Computed values

[r2SCAN+U+rVV10] Na2Cu(SO4)2 [P-1, No. 2], (0 0 1) surface plane: ionization potential = 6.8 eV
[r2SCAN+rVV10] Cs2SrF4 [Pbam, No. 55], (1 1 0) surface plane: ionization potential = 5.8 eV
[r²SCAN] LiTh2N3 [Immm], (013) surface: ionization potential = 4.0 eV
[r2SCAN+U+rVV10] La5W2O12 [C2/m, No. 12], (1 1 -2) surface plane: ionization potential = 3.5 eV
[r²SCAN] Cs2PdAuI5 [P4/mmm, No. 123], (1 0 2) surface plane: ionization potential = 4.9 eV
[r²SCAN] Lu2Ti3O7S2 [Pbcm, No. 57], (0 1 0) surface plane: ionization potential = 6.5 eV
[r2SCAN+rVV10] Sc4Zr9S24 [P-31m, No. 162], (0001) surface plane: ionization potential = 6.1 eV
[r²SCAN] Ba3In(BO3)3 [R-3, No. 148], (11-20) surface plane: ionization potential = 3.5 eV
[r²SCAN] Y2BiO2 [Cmce, No. 64], (3 1 1) surface plane: ionization potential = 3.4 eV
[r²SCAN] thoreaulite (SnTa2O6), (1 0 0) surface plane: ionization potential = 5.4 eV
[r²SCAN] InP3N6 [I-42d, No. 122], (1 1 0) surface plane: ionization potential = 6.5 eV
[r2SCAN+rVV10] BiCuRuS4 [P2_1, No. 4], (0 0 1) surface plane: ionization potential = 4.2 eV